Computed values

## Zr5AlSn3 (space group No. 193), (10-10) facet
r²SCAN results
surface energy: 1.42 J/m²

## Y2HfO5 (space group No. 63), (011) facet
r²SCAN results
surface energy: 1.13 J/m²

## Ti3VGa2N2 (space group No. 156), (10-12) facet
r²SCAN results
surface energy: 1.99 J/m²

## Zr5CuSn3 (space group P63/mcm), (11-22) surface
r²SCAN results
surface energy: 1.59 J/m²

## La6Ir2O (space group No. 14), (001) facet
r²SCAN results
surface energy: 0.75 J/m²

## Rb4As2S5 (space group No. 8), (100) facet
r²SCAN results
surface energy: 0.17 J/m²

## Ba2AgScO4 (space group No. 123), (110) facet
r²SCAN results
surface energy: 0.84 J/m²

## ω-Zr (space group P6/mmm), (10-11) surface
r²SCAN results
surface energy: 1.82 J/m²
experimental value: Zr (α (hcp), P63/mmc): mean surface energy = 1.9 J/m²

## Sr2YCu2GaO7 (space group Ima2), (611) surface
r²SCAN results
remark: may be polar
surface energy: 1.15 J/m²

## half-Heusler CaAuBi, (100) facet
r²SCAN results
surface energy: 0.66 J/m²

## GeI2Br2 (space group No. 15), (31-1) facet
r2SCAN+rVV10 results
surface energy: 0.12 J/m²

## ScNiGa5 (space group No. 123), (102) facet, nonmagnetic calculation
r²SCAN results
surface energy: 1.07 J/m²

## ZnHfO3 (space group R-3c), (01-12) surface
r²SCAN results
surface energy: 1.33 J/m²

## CaNi3 (space group No. 166), (01-12) facet
r²SCAN results
surface energy: 1.51 J/m²

## PdRhO2 (space group No. 166), (01-12) facet
r²SCAN results
surface energy: 1.23 J/m²

## β-vanadium pentoxide (space group No. 11), (001) facet
r2SCAN+rVV10 results
surface energy: 0.20 J/m²

## Pd6Au5Ge (space group No. 71), (114) facet
r²SCAN results
surface energy: 1.36 J/m²

## SrGeTeO6 (space group P312), (2-1-12) surface
r²SCAN results
surface energy: 1.03 J/m²

## Zr4Co4Si7 (space group No. 139), (211) facet, nonmagnetic calculation
r²SCAN results
surface energy: 2.20 J/m²

## Ti2CrRh (space group No. 225), (100) facet
r²SCAN results
surface energy: 2.18 J/m²

## ScGeTe4 (space group No. 12), (001) facet
r²SCAN results
surface energy: 0.06 J/m²

## RbZn4As3 (space group No. 123), (001) facet
r²SCAN results
surface energy: 0.28 J/m²

## Tb2Rh3Ga5 (space group Ibam), (011) surface
r²SCAN results
surface energy: 1.46 J/m²

## OsSn (space group No. 198), (100) facet
r²SCAN results
remark: may be polar
surface energy: 1.05 J/m²